Computed values

HSE06 on r2SCAN geometries gives an O atom (bonded to 2 In and 2 Zn; 3.93 Å from the defect) at interstitial H (charge -1; as a hydroxyl; nearest metals Ga at 2.4 Å, In at 2.5 Å, In at 2.8 Å, In at 3.2 Å and Zn at 3.3 Å) in amorphous InGaZnO4 (cooled at 3 K/ps) (remark: such values missed their lab check; a learned potential made the glass; it may ionize in a larger cell; metals trap two of the electrons, and in HSE06 such forms are almost never as stable as charge +1; includes a lasting rearrangement of the glass) a C_Q (e²qQ/h) of ¹⁷O of 2.07 MHz.